- pristine Mo(110) compared to a-SiO$_2$ with a surface OH density of 4.1 per nm², initial uptake of MoCl5 after the inhibitor benzenethiol (100 Pa; a layer with a one-molecule gap in each cell wherever it stays), under 10 Pa of precursor: transition-state theory on optB88-vdW//r2SCAN+rVV10 (no better than guessing on published processes) (remark: r2SCAN+rVV10 missed its lab check on sticking probabilities; first steps on ideal surfaces, not a film's selectivity; one patch of a glass that a learned potential made; the slab has a lower form; this approach missed its lab check on selectivity; uptake on Mo(110) may be too high; uptake on SiO2 may be too low) log10 of the uptake rate on Mo(110) over that on SiO2 (250 °C) 0.0, log10 of the uptake rate on Mo(110) over that on SiO2 (400 °C) 0.4, log10 of the uptake rate on Mo(110) over that on SiO2 (550 °C) 1.0